Simulation summary

compound  space group  functional  result
Yb2GeSe4  P21/m  r2SCAN+rVV10  EFG tensor eigenvalue V_zz for Ge -1.91 ×10²¹ V/m²; quadrupole asymmetry parameter for germanium 0.26; modulus of the germanium nuclear quadrupole coupling e²Qq/h 9.03 MHz; highest zero-field quadrupole resonance frequency of the Ge nuclei 1.50 MHz
Zn₂SnSe₄  I4̄  r2SCAN+rVV10 shifted to the HSE06 gap  theoretical E_onset − E_g 0.05 eV; absorption threshold for vertical transitions at α = 10 μm⁻¹ 2.71 eV; α_dir(589 nm) 3.6 per μm; ideal solar cell efficiency η (thickness L = 0.5 μm, direct absorption) 25.3 %